First-principles data

formula, space group, functional, calculated band gap [eV]
tetragonal potassium tetrafluorobromate (KBrF4), I4/mcm, HSE06, 5.29